4H-SiC, oxygen at the carbon position, site 2b, first coordination shell 4 × Si, average site–Si distance 1.88 Å; r²SCAN; distance from the O atom to its nearest neighbour, Si (charge +1) 1.85 Å; displacement of the O atom from the lattice site (charge +1) 0.40 Å; distance from the O atom to its nearest neighbour, Si (charge 0) 1.77 Å; displacement of the O atom from the lattice site (charge 0) 0.66 Å
β-MoSi2 [P6222], O on Si's site; HSE06 (remark: this charge state isn't settled); distance from the O atom to its nearest neighbour, Si (charge -2) 1.66 Å; displacement of the O atom from the lattice site (charge -2) 1.09 Å; distance from the O atom to its nearest neighbour, Si (charge -4) 1.74 Å; displacement of the O atom from the lattice site (charge -4) 1.04 Å